Computed values

crystal, space group, functional, result
Mg2Pd3Zn3, Pmmm, r2SCAN meta-GGA, per-atom electron population of the occupied Pd(4d) states 9.6; centroid of the occupied Pd 4d PDOS (EF = 0) -3.32 eV; per-atom electron population of the occupied Zn(3d) states 10; centroid of the occupied Zn 3d PDOS (EF = 0) -7.58 eV
La2Ru3B5, C2, r2SCAN meta-GGA, per-atom electron population of the occupied La(5d) states 2.0; centroid of the occupied La 5d PDOS (EF = 0) -2.91 eV; per-atom electron population of the occupied La(4f) states 0.2; centroid of the occupied La 4f PDOS (EF = 0) -2.29 eV; per-atom electron population of the occupied Ru(4d) states 7.1; centroid of the occupied Ru 4d PDOS (EF = 0) -3.46 eV
cobalt tetrafluoroborate, No. 15, r2SCAN+U+rVV10, "per-atom electron population of the occupied Co(3d) states 7.1; cobalt 3d band centre (filled states only, valence band top at zero) -2.00 eV; per-atom electron population of the occupied B(2p) states 0.8; boron 2p band centre (filled states only, valence band top at zero) -5.89 eV; per-atom electron population of the occupied F(2p) states 5.5; fluorine 2p band centre (filled states only, valence band top at zero) -3.69 eV"
Mg8IrPt2, C2/m, r2SCAN meta-GGA, per-atom electron population of the occupied Ir(5d) states 8.8; centroid of the occupied Ir 5d PDOS (EF = 0) -2.21 eV; per-atom electron population of the occupied Pt(5d) states 9.5; centroid of the occupied Pt 5d PDOS (EF = 0) -3.39 eV
Ga6Ir7Sc4, No. 229, r2SCAN meta-GGA, per-atom electron population of the occupied Ga(4p) states 2.3; centroid of the occupied Ga 4p PDOS (EF = 0) -3.24 eV
RbRu2P4O14, No. 2, r2SCAN meta-GGA, "per-atom electron population of the occupied Rb(4p) states 6.0; rubidium 4p band centre (filled states only, valence band top at zero) -9.87 eV; per-atom electron population of the occupied Ru(4d) states 6.0; ruthenium 4d band centre (filled states only, valence band top at zero) -3.15 eV; per-atom electron population of the occupied P(3p) states 1.0; phosphorus 3p band centre (filled states only, valence band top at zero) -7.23 eV"
ScPd4Ga, C2/m, r2SCAN meta-GGA, per-atom electron population of the occupied Ga(4p) states 2.2; centroid of the occupied Ga 4p PDOS (EF = 0) -3.66 eV
CoMg3Y3, No. 227, r2SCAN meta-GGA, per-atom electron population of the occupied Y(4d) states 2.2; centroid of the occupied Y 4d PDOS (EF = 0) -1.50 eV; per-atom electron population of the occupied Co(3d) states 8.0; centroid of the occupied Co 3d PDOS (EF = 0) -1.65 eV
Cm2GeMoO8, No. 82, r2SCAN meta-GGA, "per-atom electron population of the occupied Ge(4p) states 1.0; germanium 4p band centre (filled states only, valence band top at zero) -3.76 eV; per-atom electron population of the occupied Mo(4d) states 3.4; molybdenum 4d band centre (filled states only, valence band top at zero) -5.33 eV; per-atom electron population of the occupied O(2p) states 4.8; oxygen 2p band centre (filled states only, valence band top at zero) -2.88 eV"
Y2Co2Ga, Immm, r2SCAN meta-GGA, per-atom electron population of the occupied Y(4d) states 2.1; centroid of the occupied Y 4d PDOS (EF = 0) -2.09 eV; per-atom electron population of the occupied Co(3d) states 7.8; centroid of the occupied Co 3d PDOS (EF = 0) -2.17 eV; per-atom electron population of the occupied Ga(4s) states 1.2; centroid of the occupied Ga 4s PDOS (EF = 0) -6.94 eV
K2UTe2Se, C2/m, r2SCAN+rVV10, per-atom electron population of the occupied K(3p) states 6.0; centroid of the occupied K 3p PDOS (EF = 0) -14.15 eV; per-atom electron population of the occupied U(6d) states 2.4; per-atom electron population of the occupied U(5f) states 2.9; centroid of the occupied U 5f PDOS (EF = 0) -0.82 eV; per-atom electron population of the occupied Te(5s) states 1.7
AlCrVC, No. 186, r2SCAN meta-GGA, per-atom electron population of the occupied C(2p) states 3.2; centroid of the occupied C 2p PDOS (EF = 0) -4.76 eV
AuAg2TlBr6, No. 1, r2SCAN+rVV10, "per-atom electron population of the occupied Tl(6s) states 2.0; thallium 6s band centre (filled states only, valence band top at zero) -4.06 eV; per-atom electron population of the occupied Tl(6p) states 0.8; per-atom electron population of the occupied Ag(4d) states 9.9; silver 4d band centre (filled states only, valence band top at zero) -2.55 eV; per-atom electron population of the occupied Au(5d) states 9.2"
LaN, F-43m, r2SCAN meta-GGA, "per-atom electron population of the occupied La(5d) states 1.7; lanthanum 5d band centre (filled states only, valence band top at zero) -1.89 eV; per-atom electron population of the occupied La(4f) states 0.2; lanthanum 4f band centre (filled states only, valence band top at zero) -1.09 eV; per-atom electron population of the occupied N(2p) states 3.9; nitrogen 2p band centre (filled states only, valence band top at zero) -1.16 eV"
Ga2Pt4Nb3, No. 12, r2SCAN meta-GGA, per-atom electron population of the occupied Ga(4p) states 2.4; centroid of the occupied Ga 4p PDOS (EF = 0) -4.15 eV
InPt2Sc4, No. 194, r2SCAN meta-GGA, per-atom electron population of the occupied In(5p) states 2.8; centroid of the occupied In 5p PDOS (EF = 0) -2.03 eV
Ni4Mn3Zr2, No. 12, r2SCAN meta-GGA, per-atom electron population of the occupied Zr(4d) states 3.2; centroid of the occupied Zr 4d PDOS (EF = 0) -2.39 eV; per-atom electron population of the occupied Mn(3d) states 5.7; centroid of the occupied Mn 3d PDOS (EF = 0) -3.12 eV; per-atom electron population of the occupied Ni(3d) states 8.8; centroid of the occupied Ni 3d PDOS (EF = 0) -2.05 eV
Sr4AsNTe, No. 63, r2SCAN+rVV10, "per-atom electron population of the occupied As(4s) states 1.8; arsenic 4s band centre (filled states only, valence band top at zero) -9.51 eV; per-atom electron population of the occupied As(4p) states 4.9; arsenic 4p band centre (filled states only, valence band top at zero) -1.43 eV; per-atom electron population of the occupied N(2p) states 4.9; nitrogen 2p band centre (filled states only, valence band top at zero) -1.29 eV"
Fe4Ca3Ge4, No. 217, r2SCAN meta-GGA, per-atom electron population of the occupied Fe(3d) states 6.8; centroid of the occupied Fe 3d PDOS (EF = 0) -2.85 eV; per-atom electron population of the occupied Ge(4s) states 1.6; centroid of the occupied Ge 4s PDOS (EF = 0) -8.94 eV; per-atom electron population of the occupied Ge(4p) states 3.7; centroid of the occupied Ge 4p PDOS (EF = 0) -2.76 eV
TaSrBa2O6, No. 12, r2SCAN meta-GGA, per-atom electron population of the occupied Ba(5p) states 5.9; centroid of the occupied Ba 5p PDOS (EF = 0) -10.60 eV; per-atom electron population of the occupied Ta(5d) states 2.4; centroid of the occupied Ta 5d PDOS (EF = 0) -2.95 eV; per-atom electron population of the occupied O(2p) states 5.1; centroid of the occupied O 2p PDOS (EF = 0) -1.53 eV
CeCaTlBr6, No. 163, r2SCAN+U, "per-atom electron population of the occupied Tl(6s) states 2.0; thallium 6s band centre (filled states only, valence band top at zero) -4.07 eV; per-atom electron population of the occupied Tl(6p) states 0.7; per-atom electron population of the occupied Ce(5d) states 1.6; per-atom electron population of the occupied Ce(4f) states 1.2; cerium 4f band centre (filled states only, valence band top at zero) -0.13 eV"
Bi2Ni2Ba, No. 139, r2SCAN meta-GGA, per-atom electron population of the occupied Bi(6p) states 3.9; centroid of the occupied Bi 6p PDOS (EF = 0) -3.17 eV
Tl3Bi2Cl6F3, P321, r2SCAN+rVV10, "per-atom electron population of the occupied Bi(6p) states 1.3; bismuth 6p band centre (filled states only, valence band top at zero) -3.61 eV; per-atom electron population of the occupied Cl(3p) states 5.4; chlorine 3p band centre (filled states only, valence band top at zero) -1.63 eV; per-atom electron population of the occupied F(2p) states 5.6; fluorine 2p band centre (filled states only, valence band top at zero) -3.44 eV"
Mg2Rb3I2Br5, No. 139, r2SCAN+rVV10, "per-atom electron population of the occupied Rb(4p) states 6.0; rubidium 4p band centre (filled states only, valence band top at zero) -9.45 eV; per-atom electron population of the occupied I(5p) states 5.7; iodine 5p band centre (filled states only, valence band top at zero) -0.61 eV; per-atom electron population of the occupied Br(4p) states 5.8; bromine 4p band centre (filled states only, valence band top at zero) -1.72 eV"